DFT results

Hf3Ir6Zn2Ga [Immm]; r2SCAN (remark: without LO-TO splitting); highest Γ-point phonon frequency: 190 cm^-1